## Al2GaInN4 in P3m1, neutral N vacancy (V_N) (site 5 of 8), 48-site supercell, all Δμ = 0 relative to the elemental phases
MACE-MPA-0 (machine-learned potential) results
formation enthalpy: 4.5 eV

## MgGa5 in R32, neutral Mg vacancy, 24-atom cell, Ga-rich
LDA results
remark: doubtful: it includes the strain energy of another functional's geometry
formation enthalpy: 0.7 eV

## C3Ga2Hf8N3 in P-3m1, neutral Hf vacancy (V_Hf) (next to 3 N), 48-site supercell, all Δμ = 0 relative to the elemental phases
vdW-DF3-opt1 results
remark: doubtful: it includes the strain energy of another functional's geometry
formation enthalpy: 3.2 eV

## GeS2Se4Sn2 in P3m1, neutral F interstitial (F_i), 36-site supercell, all Δμ = 0 relative to the elemental phases
r²SCAN+rVV10 results
remark: doubtful: it includes the strain energy of another functional's geometry
formation enthalpy: -2.5 eV

## LaY5Al4 in P4/mmm, neutral Y vacancy (site 3 of 3), 40-atom cell, from the pure elements
r²SCAN+SOC results
remark: doubtful: it includes the strain energy of another functional's geometry
formation enthalpy: 1.7 eV

## Al3Nb2Rh in P63/mmc, neutral Nb antisite on the Al site (Nb_Al), 36-site supercell, all Δμ = 0 relative to the elemental phases
r²SCAN-L results
remark: doubtful: it includes the strain energy of another functional's geometry
formation enthalpy: 1.4 eV

## GaMn2Zn in P4/mmm, neutral Ga antisite on the Mn site (Ga_Mn), 32-site supercell, all Δμ = 0 relative to the elemental phases
GGA-PBEsol results
formation enthalpy: 0.1 eV

## Bi2GeSnTe5 in R3m, neutral Bi vacancy (V_Bi) (site 2 of 2), 36-site supercell, all Δμ = 0 relative to the elemental phases
rVV10 results
formation enthalpy: 1.7 eV

## Cu3Pt2 in C2/m, neutral C interstitial (C_i), 30-atom host supercell, Cu-rich regime
r²SCAN results
formation enthalpy: 2.2 eV

## B2 LaTl, neutral B interstitial (B_i), 32-atom host supercell, La-rich regime
HSE results
remark: doubtful: it includes the strain energy of another functional's geometry
formation enthalpy: 1.4 eV

## C3HfTi2 in I4/mmm, neutral C vacancy (V_C) (next to 4 Hf and 2 Ti), 30-site supercell, all Δμ = 0 relative to the elemental phases
r²SCAN results
formation enthalpy: 1.1 eV

## Pb3CdSn3Te7 in P1, neutral Cd-on-Te antisite (site 4 of 7), 28-atom cell, from the pure elements
SOGGA results
remark: doubtful: it includes the strain energy of another functional's geometry
formation enthalpy: 2.0 eV

## Sr3GeO5 in P-43m, neutral O interstitial, 36-atom cell, from the pure elements
r²SCAN+D3(BJ)-ATM results
formation enthalpy: -0.2 eV

## CoFeNi2 in P-3m1, neutral Fe vacancy (V_Fe), 36-site supercell, all Δμ = 0 relative to the elemental phases
r²SCAN results
formation enthalpy: 1.5 eV

## MoNb2V in F-43m, neutral vanadium vacancy (Vac_V), 32-site supercell, all Δμ = 0 relative to the elemental phases
PET-OMAD-S (machine-learned potential) results
formation enthalpy: 3.0 eV

## Cd2MgS3 in Cm, neutral Cd vacancy (V_Cd) (site 4 of 4), 36-site supercell, all Δμ = 0 relative to the elemental phases
optPBE-vdW results
remark: doubtful: it includes the strain energy of another functional's geometry
formation enthalpy: 4.0 eV

## Sn3Ge7Si2 in Cm, neutral Ge vacancy (site 5 of 7), 36-atom cell, from the pure elements
r²SCAN results
formation enthalpy: 2.3 eV

## BiScTe3, neutral Sc vacancy (V_Sc) in a sheet, 35-site supercell, all Δμ = 0 relative to the elemental phases
SevenNet-l3i5 (machine-learned potential) results
formation enthalpy: 4.1 eV

## AgPd6Sb in P4/mmm, neutral O interstitial (O_i), 32-site supercell, all Δμ = 0 relative to the elemental phases
r²SCAN results
formation enthalpy: 0.6 eV

## ScHf2NiCu2Al3 in Amm2, neutral Cu vacancy, 36-atom cell, from the pure elements
LDA results
remark: doubtful: it includes the strain energy of another functional's geometry
formation enthalpy: 1.8 eV

## Mo3S2Te6W in Cm, neutral Te vacancy (V_Te) (site 3 of 6), 24-site supercell, all Δμ = 0 relative to the elemental phases
rVV10 results
formation enthalpy: 2.7 eV

## Se8Ti3Zr, neutral Zr antisite on the Ti site (Zr_Ti) in a sheet, 36-site supercell, all Δμ = 0 relative to the elemental phases
HSE results
remark: doubtful: it includes the strain energy of another functional's geometry
formation enthalpy: -0.8 eV

## Co6Fe2NiY3 in C2/m, neutral Y vacancy (V_Y) (16-fold site), 36-site supercell, all Δμ = 0 relative to the elemental phases
r²SCAN results
formation enthalpy: 1.7 eV

## Fe4Co3NiB4 in Amm2, neutral Co vacancy (next to 4 B, 4 Co, 4 Fe and 3 Ni), 36-atom cell, from the pure elements
GGA-PBEsol results
formation enthalpy: 1.9 eV

## BaInPt4 in F-43m, neutral In antisite on the Pt site (In_Pt), 24-site supercell, all Δμ = 0 relative to the elemental phases
r²SCAN results
formation enthalpy: 0.2 eV

## Cd2HgMg3S6 in Cm, neutral Cd vacancy (V_Cd) (site 2 of 2), 36-site supercell, all Δμ = 0 relative to the elemental phases
MACE-MPA-0 (machine-learned potential) results
formation enthalpy: 3.0 eV

## Cr2O6ScV in R3, neutral Cr antisite on the Sc site (Cr_Sc), 40-site supercell, all Δμ = 0 relative to the elemental phases
r²SCAN+rVV10 results
remark: doubtful: it includes the strain energy of another functional's geometry
formation enthalpy: 3.4 eV

## As2K3Na2Rb in P3m1, neutral Na antisite on the K site (Na_K) (next to 4 As, 4 K and 3 Na), 32-site supercell, all Δμ = 0 relative to the elemental phases
WC results
remark: doubtful: it includes the strain energy of another functional's geometry
formation enthalpy: 0.1 eV

## Br5Cs2NbS in I4mm, neutral Br vacancy (V_Br) (site 1 of 2), 36-site supercell, all Δμ = 0 relative to the elemental phases
PET-OMat-S (machine-learned potential) results
formation enthalpy: 1.2 eV

## InOSr3 in Pmma, neutral Sr vacancy (V_Sr) (9-fold site), 30-site supercell, all Δμ = 0 relative to the elemental phases
r²SCAN+D3(BJ) results
remark: doubtful: it includes the strain energy of another functional's geometry
formation enthalpy: 2.5 eV

## TiW7 in P4/mmm, neutral O interstitial (O_i), 32-atom host supercell, Ti-rich regime
HSE results
remark: doubtful: it includes the strain energy of another functional's geometry
formation enthalpy: -0.1 eV

## AcLi2NaP2 in P-3m1, neutral Li vacancy (V_Li), 54-site supercell, all Δμ = 0 relative to the elemental phases
r²SCAN+rVV10 results
formation enthalpy: 1.9 eV